Calculated properties

With DFT-r2SCAN, we obtain for a complex of a sulfur dopant on a nitrogen site and a gallium vacancy (S_N–V_Ga) in GaN (charge -1, C1 but nearly Cs symmetry, local vibrational mode: the 2nd highest of 4, in a phonon gap) a fraction of the mode's kinetic energy localized on the defect's S atom of 0.32, a fraction of the mode's kinetic energy on a nearby N atom (largest contribution among 3 such atoms) of 0.13, a fractional contribution of a nearby nitrogen atom to the kinetic energy of the mode (2nd highest of 3 such contributions) of 0.09, a kinetic energy fraction of the mode localized on a Ga neighbor at 2.24 Å from the defect S of 0.08, a normalised kinetic energy distribution (KED) weight of the N atom contributing 3rd most to the mode out of 3 nearby of 0.04 and a kinetic energy fraction of the mode localized on a Ga neighbor at 2.26 Å from the defect S of 0.02. With r2SCAN-D4 on a saddle from the learned potential OrbMol-v2, we obtain for PtF6 + AlI3 → PtF5I + AlFI2 (gas-phase ligand exchange) (remark: not checked against measurements; DFT didn't confirm this saddle; strong spin-orbit coupling is left out) a relative electronic energy of the TS, triplet path, referenced to infinitely separated reactants of -172.4 kJ/mol. With HSE06-D3(BJ) on r2SCAN+rVV10 geometries, we obtain for 6-layer WSe2 with AbA BcB CaC AbA BcB AbA stacking (stacking listed bottom to top, anions in uppercase) (remark: not checked against measurements) an electrostatic potential difference (vacuum above minus vacuum below) of -138.3 mV and a 2D polarization Pz (+z upward, normal to the layers) of -1.225 pC/m. With PBE0-D3(BJ)/SMD//B3LYP-D4, we obtain for SiCN etching by aqueous OH⁻ plus N(CH3)4⁺ (cluster Si(CH3)3-NHSiH3, Si-N bond broken) (extra explicit H2O: 3, etchant: 1 mol/L, preassociated, mechanism: associative) (remark: this method missed its lab check; ωB97M-V's Si-N barriers are far below those from measured etch rates) an overall free-energy barrier ΔG‡ (25 °C, largest climb from the reactants or any earlier minimum) of 93.1 kJ/mol and a base-10 logarithm of the per-bond Eyring rate in s⁻¹ at 25 °C and a pre-associated etchant concentration of 1 mol L⁻¹ of -3.5. With optB86b-vdW on r2SCAN geometries, we obtain for palladium diffusion by exchange with a vacancy in Ni2Si in Pnma, No. 62 (substitutional on the Ni site, paired with a Ni vacancy, b < a < c setting) (remark: the same calculation in r2SCAN missed its lab check) an Ea for diffusion at constant cv of 1.22 eV. With ωB97M-V/SMD//B3LYP-D4, we obtain for the intermediate in the aqueous oxidation of the Zn-Te bond of Zn(OH)(H2O)2-TeH (a cluster model of ZnTe) by H2O2 (3 further explicit waters, etchant at 1 mol/L, multistep oxidation; at this point: with the bond whole and a new group other than water on the metal) a Zn-Te Wiberg bond order (bond to the leaving group) of 0.44, a charge of the central Zn in Knizia's intrinsic atomic orbital scheme of 1.42 e and a leaving Te atom charge (IAO) of -0.63 e. With optB88-vdW on rev-vdW-DF2 geometries, we obtain for an ordered monolayer of the thiol C12H23F3S (R-SH → RS* + ½ H2, R = 12,12,12-trifluorododecyl) on bare Ir(111) (remark: not checked against measurements; a thicker slab probably binds a little more strongly; a small difference, which magnifies errors) an energy change per molecule added on taking the packing density from 3.14 to 3.93 per nm² (negative if energy is released) of -3.3 eV and an energy change per molecule added on taking the packing density from 3.93 to 4.49 per nm² (negative if energy is released) of -2.3 eV. With DD-PBE0 on HSE06 geometries, we obtain for a complex of a silicon dopant on an yttrium site and a silicon dopant on an yttrium site (Si_Y–Si_Y) in cubic Y2O3 in Ia-3, No. 206 (charge +1, spin 1/2, on the Y site with 6 O at a mean 2.28 Å and the Y site with 6 O at a mean 2.28 Å, about C1 symmetry, nucleus: Y with 6 O at 2.17 to 2.56 Å, with the most spin) (remark: hardly checked against measurements for such a metal; this charge is never the stable one; the orbital term is left out, and may be large; the isotropic part lacks core polarization) a ⁸⁹Y Fermi contact coupling a_iso of -106 MHz and a ⁸⁹Y dipolar hyperfine coupling constant T (A∥ = A_iso + 2T) of -3.23 MHz.